DFT results

Calculations on Ra<sub>3</sub>MnNb<sub>2</sub>O<sub>9</sub> [P-3m1, trigonal] with r²SCAN with spin–orbit coupling yield a Mn orbital magnetic moment (spin quantization axis along [−0.02 −0.05 1]) of 0.002 Bohr magnetons and an orbital moment per Mn atom (M ∥ a) of 0.003 Bohr magnetons.
With r²SCAN with spin–orbit coupling, we obtain for Mn<sub>2</sub>TiSn [P4/mmm, tetragonal] a Mn orbital magnetic moment (spin quantization axis along c) of 0.015 Bohr magnetons, a Ti orbital magnetic moment (spin quantization axis along c) of -0.021 Bohr magnetons, a Sn orbital magnetic moment (spin quantization axis along c) of 0.005 Bohr magnetons, an orbital moment per Mn atom (M ∥ a) of 0.017 Bohr magnetons, an orbital moment per Ti atom (M ∥ a) of -0.027 Bohr magnetons and an orbital moment per Sn atom (M ∥ a) of 0.003 Bohr magnetons.
Calculations on Ni<sub>2</sub>Pt<sub>6</sub>Al [C2/m, monoclinic] with r²SCAN with spin–orbit coupling yield a Ni orbital magnetic moment (spin quantization axis along [0.27 0 1]) of 0.021 Bohr magnetons and a Ni orbital magnetic moment (spin quantization axis along [1 0 −0.02]) of 0.021 Bohr magnetons.
With r²SCAN with spin–orbit coupling, we obtain for HfFe<sub>4</sub>Si<sub>2</sub> [Pnnm, orthorhombic] an orbital moment per Si atom (M ∥ a) of -0.001 Bohr magnetons and a Si orbital moment for magnetization along the b axis of -0.003 Bohr magnetons.